Computed values

formula; space group; system; method; remark; result
rutile tin dioxide; P4_2/mnm, tetragonal; O self-interstitial, ground-state structure at each charge state q; DD-r2SCAN; not checked against measurements; "relaxation volume ΔV_rel of the +1 charge state, Fermi energy at the valence band edge 8.2 Å3; defect relaxation volume in charge state +1 at EF = E_CBM 16.8 Å3"
rutile GeO2; P42/mnm; F on O's site next to N on O's site, in its lowest form at each charge; DD-r2SCAN; not checked against measurements; "relaxation volume ΔV_rel of the +1 charge state, Fermi energy at the valence band edge 3.6 Å3; defect relaxation volume in charge state +1 at EF = E_CBM 11.9 Å3"
α-quartz silica; -; vanadium in an interstitial position, lowest-energy state along the hop path; r²SCAN; not checked against measurements; "relaxation volume ΔV_rel of the +2 charge state, Fermi energy at the valence band edge 8.4 Å3; defect relaxation volume in charge state +2 at EF = E_CBM 38.2 Å3"
zincite (zinc oxide); -; Sn dopant on a Zn site, ground-state structure at each charge state q; HSEsol; not checked against measurements; "relaxation volume ΔV_rel of the +2 charge state, Fermi energy at the valence band edge 11.7 Å3; defect relaxation volume in charge state +2 at EF = E_CBM 16.4 Å3; dE_f/dε_∥ ((001) biaxial strain, tension positive, charge state +2, EF = E_VBM) -169 meV/%; linear coefficient of E_f(ε) for uniaxial stress in the [100] direction, ε > 0 in tension, charge state +2, εF at the VBM -46 meV/%"
HfO2; Pca21; Si on Hf's site, in its lowest form at each charge; HSE; not checked against measurements; "Ω_rel at q = 0 -2.6 Å3; formation energy sensitivity to equibiaxial tensile strain in the (001) plane for the defect with charge 0, ∂E_form/∂ε 2 meV/%; strain derivative of the defect formation energy under uniaxial tension along [100], charge state 0 -82 meV/%"
zinc-blende GaAs; F-43m; Sn on As's site, in its lowest form at each charge; DD-r2SCAN; -; "relaxation volume ΔV_rel of the -1 charge state, Fermi energy at the valence band edge 12.7 Å3; defect relaxation volume in charge state -1 at EF = E_CBM -5.5 Å3; dE_f/dε_∥ ((001) biaxial strain, tension positive, charge state -1, EF = E_VBM) -68 meV/%; linear coefficient of E_f(ε) for uniaxial stress in the [110] direction, ε > 0 in tension, charge state -1, εF at the VBM -34 meV/%"
HZO; Pc, monoclinic; Co dopant on a Hf site, ordered alloy, ground-state structure in each charge state; r²SCAN; not checked against measurements; "relaxation volume ΔV_rel of the -3 charge state, Fermi energy at the valence band edge 5.7 Å3; defect relaxation volume in charge state -3 at EF = E_CBM -0.6 Å3"
copper; Fm-3m, cubic; substitutional Mn impurity; r²SCAN; -; "relaxation volume V_rel calculated with a supercell of 216 lattice sites 3.6 Å3; minimum interatomic distance between the defect atom and Cu 2.56 Å; net atomic charge of the Mn defect atom from Bader analysis 0.71 e; local magnetic moment of the Mn defect atom, positive when parallel to the cell's total moment 3.88 μ_B"
wurtzite aluminum nitride; P6_3mc, hexagonal; C dopant on a N site adjacent to a Si dopant on an Al site, ground-state structure at each charge state q; r²SCAN; "the pair may not be bound; not checked against measurements"; "relaxation volume ΔV_rel of the +2 charge state, Fermi energy at the valence band edge 2.1 Å3; defect relaxation volume in charge state +2 at EF = E_CBM 15.6 Å3; dE_f/dε_∥ ((001) biaxial strain, tension positive, charge state +2, EF = E_VBM) 123 meV/%; dE_f/dε for uniaxial stress ∥ [100] (ε > 0 in tension, q = +2, EF = E_VBM, min. over orientations) 22 meV/%; maximum strain derivative of the defect formation energy over orientations, uniaxial tension along [100], charge state +2, Fermi level at the VBM 89 meV/%"
W; Im-3m; interstitial F, in the lowest form on its migration path; r²SCAN; the same calculation in PBEsol missed its lab check; defect relaxation volume 11.1 Å3
BN; F-43m; Co on B's site, in its lowest form at each charge; DD-r2SCAN; not checked against measurements; "relaxation volume ΔV_rel of the +1 charge state, Fermi energy at the valence band edge 7.6 Å3; defect relaxation volume in charge state +1 at EF = E_CBM 8.2 Å3; biaxial strain coefficient of the defect formation energy ((001) plane, tensile positive), lowest value over all orientations, charge state +1, Fermi energy at the valence-band edge -357 meV/%; max. slope of formation energy vs. (001) biaxial tensile strain across orientational variants of the defect, q = +1, EF = VBM -279 meV/%; dE_f/dε for uniaxial stress ∥ [110] (ε > 0 in tension, q = +1, EF = E_VBM, min. over orientations) -239 meV/%; maximum strain derivative of the defect formation energy over orientations, uniaxial tension along [110], charge state +1, Fermi level at the VBM -122 meV/%"
Ti2CN; I4_1/amd, tetragonal; bound H–vacancy pair, with the vacancy on the N site,, H at a site neighboring 6 Ti; r²SCAN; rough, from a coarse k-mesh; defect relaxation volume 1.3 Å3
α-alumina; -; Ni dopant on an Al site, ground-state structure at each charge state q; DD-r2SCAN; not checked against measurements; "relaxation volume ΔV_rel of the -1 charge state, Fermi energy at the valence band edge 4.8 Å3; defect relaxation volume in charge state -1 at EF = E_CBM -3.3 Å3"
A-type lanthanum oxide; -; Co dopant on a La site, ground-state structure at each charge state q; DD-r2SCAN; not checked against measurements; "relaxation volume ΔV_rel of the -1 charge state, Fermi energy at the valence band edge -2.5 Å3; defect relaxation volume in charge state -1 at EF = E_CBM -3.0 Å3"
4H-silicon carbide; -; C-on-Si antisite, ground-state structure at each charge state q; HSE; not checked against measurements; "Ω_rel at q = 0 -10.1 Å3; formation energy sensitivity to equibiaxial tensile strain in the (001) plane for the defect with charge 0, ∂E_form/∂ε 265 meV/%; strain derivative of the defect formation energy under uniaxial tension along [100], charge state 0 105 meV/%"
bixbyite In2O3; Ia-3; interstitial La, in the lowest form on its migration path; GGA-PBEsol; not checked against measurements; "relaxation volume ΔV_rel of the +3 charge state, Fermi energy at the valence band edge 22.3 Å3; defect relaxation volume in charge state +3 at EF = E_CBM 38.2 Å3"
fcc rhodium; -; substitutional S impurity; RPBE; the same calculation in PBEsol missed its lab check; "defect relaxation volume 2.4 Å3; dE_f/dε for biaxial strain in the (111) plane, tension positive -52 meV/%; strain sensitivity of the defect formation energy under [100] uniaxial tensile stress, signed minimum over orientations -30 meV/%; rate of change of the formation energy with uniaxial-stress tensile strain along [100], highest value over orientations -6 meV/%"
palladium silicide; P-62m, hexagonal; N in an interstitial position, most favorable position, N 2-fold coordinated by Si; r²SCAN; rough, from a coarse k-mesh; defect relaxation volume 8.7 Å3
β-Si3N4; P63/m; interstitial O next to interstitial O, in its lowest form at each charge; r²SCAN; not checked against measurements; "Ω_rel at q = 0 12.8 Å3; formation energy sensitivity to equibiaxial tensile strain in the (001) plane for the defect with charge 0, ∂E_form/∂ε -278 meV/%; minimum ∂E_form/∂ε over orientations, uniaxial tension along [100] with lateral relaxation, charge state 0 -124 meV/%; strain derivative of the defect formation energy for uniaxial stress along [100] (tensile strain positive), charge state 0, maximum over defect orientations -16 meV/%"
beta-Ga2O3; C2/m; N on O's site, in its lowest form at each charge; DD-r2SCAN; not checked against measurements; "relaxation volume ΔV_rel of the -1 charge state, Fermi energy at the valence band edge 3.8 Å3; defect relaxation volume in charge state -1 at EF = E_CBM -3.4 Å3; dE_f/dε_∥ ((001) biaxial strain, tension positive, charge state -1, EF = E_VBM) -82 meV/%; linear coefficient of E_f(ε) for uniaxial stress in the [100] direction, ε > 0 in tension, charge state -1, εF at the VBM -33 meV/%"
B1 magnesium oxide; -; N dopant on an O site adjacent to an O-site vacancy, ground-state structure at each charge state q; r²SCAN; not checked against measurements; Ω_rel at q = 0 5.6 Å3
TiAl; P4/mmm; N trapped at a vacancy of Ti, N next to 2 Al and 3 Ti; r²SCAN; "run without spin, though r2SCAN would give the crystal moments; rough, from a coarse k-mesh"; defect relaxation volume -2.1 Å3
δ-titanium nitride; -; Al dopant on a Ti site; r²SCAN; not checked against measurements; "defect relaxation volume -1.9 Å3; dE_f/dε for biaxial strain in the (001) plane, tension positive 56 meV/%; strain derivative of the defect formation energy under uniaxial tension along [100] 23 meV/%"
scandium trialuminide; Pm-3m, cubic; vacant Al site at the coherent twin boundary lying on the (111) plane, mirror twin; r2SCAN (VASP); -; ΔV_rel at a site remote from the fault plane -0.4 Å3
molybdenum disilicide; I4/mmm, tetragonal; In dopant on a Si site; r²SCAN; -; "relaxation volume V_rel calculated with a supercell of 225 lattice sites 9.6 Å3; minimum interatomic distance between the defect atom and Si 2.65 Å; net atomic charge of the In defect atom from Bader analysis 0.29 e"
Au; Fm-3m; Cd on Au's site; GGA-PBEsol; this method missed its lab check; "defect relaxation volume 1.8 Å3; dE_f/dε for biaxial strain in the (111) plane, tension positive -12 meV/%; strain derivative of the defect formation energy under uniaxial tension along [100] -1 meV/%"
B2 ruthenium aluminide; Pm-3m, cubic; Sb dopant on a Ru site; GGA-PBEsol; not checked against measurements; "defect relaxation volume 9.1 Å3; dE_f/dε for biaxial strain in the (001) plane, tension positive -130 meV/%; strain derivative of the defect formation energy under uniaxial tension along [100] -44 meV/%"
wurtzite GaN; P63mc; P on N's site, in its lowest form at each charge; HSE; not checked against measurements; "Ω_rel at q = 0 14.5 Å3; formation energy sensitivity to equibiaxial tensile strain in the (001) plane for the defect with charge 0, ∂E_form/∂ε -264 meV/%; strain derivative of the defect formation energy under uniaxial tension along [100], charge state 0 -90 meV/%"
nickel monosilicide; Pnma, orthorhombic; Ni-on-Si antisite; r²SCAN; -; "relaxation volume V_rel calculated with a supercell of 192 lattice sites -1.9 Å3; minimum interatomic distance between the defect atom and Si 2.38 Å; displacement of the Ni defect atom from its site center 0.14 Å; net atomic charge of the Ni defect atom from Bader analysis -0.09 e"
AlHf; Cmcm, orthorhombic; Cl in an interstitial position; r²SCAN; -; "relaxation volume V_rel calculated with a supercell of 192 lattice sites 16.5 Å3; minimum interatomic distance between the defect atom and Hf 2.40 Å"
cobalt monosilicide; P2_13, cubic; Rh dopant on a Co site; r²SCAN; -; "relaxation volume V_rel calculated with a supercell of 216 lattice sites 5.5 Å3; minimum interatomic distance between the defect atom and Si 2.36 Å; net atomic charge of the Rh defect atom from Bader analysis -1.26 e"
zinc-blende SiGe; -; B in an interstitial position, ordered alloy, ground-state structure in each charge state; r²SCAN; not checked against measurements; "relaxation volume ΔV_rel of the -1 charge state, Fermi energy at the valence band edge 3.0 Å3; defect relaxation volume in charge state -1 at EF = E_CBM 5.8 Å3; biaxial strain coefficient of the defect formation energy ((001) plane, tensile positive), lowest value over all orientations, charge state -1, Fermi energy at the valence-band edge -84 meV/%; max. slope of formation energy vs. (001) biaxial tensile strain across orientational variants of the defect, q = -1, EF = VBM 12 meV/%; dE_f/dε for uniaxial stress ∥ [110] (ε > 0 in tension, q = -1, EF = E_VBM, min. over orientations) -150 meV/%; maximum strain derivative of the defect formation energy over orientations, uniaxial tension along [110], charge state -1, Fermi level at the VBM 68 meV/%"